Computed values

Calculations on a slab cut parallel to the (100) plane of TiVAl₂ (t_film ≈ 8 Å, surface ∥ parent {110}_tet, Tl replacing the outermost Al) with DFT (PBEsol) yield a work function φ of 4.19 eV.
With DFT (PBEsol), we obtain for a neutral Sb antisite on the In site (Sb_In) (site 1 of 3) in ordered In₀.₇₅Al₀.₂₅Sb (space group P3m1, #156) (supercell size: 32 atoms) a theoretical electronic gap between occupied and empty levels of 0.000 eV.
Calculations on AuCu3-type UAl₃ (111) (d_slab = 4.9 Å) with LDA (VWN) (remark: not the ground state) yield a mean density of states in a window of roughly ±0.2 eV centred on EF of 1.857 states/eV per atom, a spin polarization P close to the Fermi level of 47.48 % and a maximum spin magnetic moment on a single atom of 1.992 μB.
Calculations on a neutral vacant Ag site (Va_Ag) in Sc₄AgGa₂Al (space group R3̄m, #166) (32 atoms per supercell, pure elements as reference) with mBEEF (remark: doubtful: it includes the strain energy of another functional's geometry) yield a defect formation energy of 1.25 eV.
With r2SCAN meta-GGA, we obtain for NiAs-type AlP (112̄0) (d_slab = 10.7 Å) a mean density of states in a window of roughly ±0.4 eV centred on EF of 0.173 states/eV per atom.
With vdW-DF-cx, we obtain for Zr₂Ti₅NiSi₈ (space group Pm, #6) a mean density of states in a window of roughly ±0.4 eV centred on EF of 0.549 states/eV per atom.
Calculations on a Ge substitutional on P (Ge_P) (next to 2 Nb and 4 Ta) in TaNbAsP (space group P1, #1) (1 of 12 replaced) with r2SCAN+D3(BJ) (remark: doubtful: it includes the strain energy of another functional's geometry) yield an energy of substitution of 1.85 eV.
Calculations on EuAgCuGe₂ (space group F222, #22) with HSE06 hybrid DFT yield an atomic volume of 19.8 Å³/atom.
Calculations on a W substitutional on Pd (W_Pd) in TaPd (space group P4/nmm, #129) (6.25% W doping) with r2SCAN meta-GGA yield a mean density of states in a window of roughly ±0.4 eV centred on EF of 0.553 states/eV per atom.
Calculations on alpha-Ta₂C with r2SCAN meta-GGA yield an elastic constant C33 of 533.2 GPa, an elastic constant C44 of 134.9 GPa, a Poisson's ratio νH in the Hill approximation of 0.270, a vL (polycrystal) of 5.602 km s⁻¹, a polycrystalline transverse sound velocity of 3.146 km s⁻¹ and a Debye temperature derived from elastic moduli of 434.4 K.
With HLE17, we obtain for a neutral Sc vacancy in ScGa2AlN4 (space group P-4m2) (32-atom cell) a total magnetic moment per cell of 1.007 μB and a maximum spin magnetic moment on a single atom of 0.221 μB.
Calculations on a neutral Te interstitial in HgZn3Te4 (space group Pmm2) (32-atom cell, from the pure elements) with SOGGA (remark: doubtful: it includes the strain energy of another functional's geometry) yield a defect formation energy of 1.78 eV.